Simulation summary

CsKTl<sub>2</sub>Se<sub>4</sub> (space group #97)
functional: PET-MAD-S 1.6 (machine-learned potential)
bulk modulus K: 21 GPa

MgZrPdAg (space group #216)
functional: PET-MAD-S 1.6 (machine-learned potential)
bulk modulus K: 95 GPa

MgCo<sub>4</sub>Ga<sub>3</sub> (space group #166)
functional: PET-OMat-S (machine-learned potential)
bulk modulus K: 155 GPa

AgAu<sub>3</sub>In<sub>4</sub>O<sub>8</sub> (space group #166)
functional: SevenNet-l3i5+D3(BJ) (machine-learned potential)
bulk modulus K: 126 GPa

Cr<sub>3</sub>Co (space group #63)
functional: PET-OMat-S (machine-learned potential)
bulk modulus K: 155 GPa

ScInGaAl<sub>2</sub>N<sub>5</sub> (space group #20)
functional: PET-MAD-S 1.6 (machine-learned potential)
bulk modulus K: 176 GPa

Mg<sub>4</sub>Pt<sub>2</sub>GaGe (space group #187)
functional: PBEsol
bulk modulus K: 97 GPa

Ba<sub>2</sub>Sr<sub>2</sub>P<sub>2</sub>O (space group #139)
functional: PBEsol
bulk modulus K: 51 GPa

Pt<sub>4</sub>PdNi<sub>5</sub> (space group #123)
functional: PBEsol
bulk modulus K: 242 GPa

IrO<sub>2</sub> (space group #136)
functional: r2SCAN
bulk modulus K: 299 GPa

PtSnMoS<sub>6</sub> (space group #149)
functional: rVV10
bulk modulus K: 39 GPa

chalcopyrite CdSiAs<sub>2</sub>
functional: r2SCAN
bulk modulus K: 69 GPa

TaV<sub>5</sub>C<sub>6</sub> (space group #12)
functional: PBEsol
bulk modulus K: 325 GPa

Pd<sub>2</sub>Cu<sub>5</sub> (space group #12)
functional: PET-OMat-S (machine-learned potential)
bulk modulus K: 153 GPa

half-Heusler ZrNiGe (space group #216)
functional: HSE06
bulk modulus K: 152 GPa

Ag<sub>3</sub>Sn (space group #194)
functional: PBEsol
bulk modulus K: 100 GPa

Nb<sub>2</sub>CuSi<sub>2</sub> (space group #71)
functional: PBEsol
bulk modulus K: 199 GPa

AgCuIn<sub>2</sub>Te<sub>4</sub> (space group #121)
functional: PBEsol
bulk modulus K: 48 GPa

Rb<sub>2</sub>H<sub>2</sub>Te (space group #15)
functional: PET-OMAD-S (machine-learned potential)
bulk modulus K: 12 GPa

Ba2MgBi2 (space group Ibam)
functional: PET-MAD-S 1.6 (machine-learned potential)
bulk modulus K: 27 GPa

Zr<sub>3</sub>NbFe<sub>4</sub>P<sub>4</sub> (space group #6)
functional: MACE-MPA-0 (machine-learned potential)
bulk modulus K: 216 GPa

KInCl<sub>3</sub> (space group #146)
functional: LDA
bulk modulus K: 22 GPa

RbCd<sub>4</sub>P<sub>2</sub>As (space group #166)
functional: WC
bulk modulus K: 49 GPa

RbH2SeI (space group Pmma)
functional: PBEsol
bulk modulus K: 7 GPa

Co2Ni2GeSi3 (space group Fmm2)
functional: PBEsol
bulk modulus K: 194 GPa

MnB<sub>3</sub> (space group #12)
functional: PBEsol
bulk modulus K: 278 GPa

Pb<sub>6</sub>Se<sub>5</sub>Te (space group #164)
functional: PET-OMAD-S (machine-learned potential)
bulk modulus K: 46 GPa

Ti<sub>3</sub>Cu<sub>2</sub>Ga (space group #123)
functional: PBEsol
bulk modulus K: 138 GPa

Rb<sub>2</sub>TeO<sub>2</sub>F<sub>4</sub> (space group #87)
functional: SevenNet-l3i5 (machine-learned potential)
bulk modulus K: 10 GPa

V<sub>4</sub>Ni<sub>2</sub>P<sub>3</sub> (space group #38)
functional: PBEsol
bulk modulus K: 233 GPa

NbSe<sub>2</sub>IBr (space group #2)
functional: rVV10
bulk modulus K: 27 GPa

NaYTl<sub>2</sub>Cl<sub>6</sub> (space group #148)
functional: PET-OMat-S (machine-learned potential)
bulk modulus K: 16 GPa